| formula | symmetry | system | theory | remark | CQ(⁶⁷Zn) [MHz] | spin density integrated over the atom's Voronoi cell [electrons] |
|---|---|---|---|---|---|---|
| wurtzite ZnO | P63mc | Ag on Zn's site next to N on O's site, charge 0, spin 1, about C1 symmetry, nucleus: Zn with 3 O at 1.95 to 1.98 Å and 1 N at 1.97 Å, 1.97 Å from the atom with the most spin | PBEsol on HSE06 geometries | the ground state is unsure | 6.41 | 0.034 |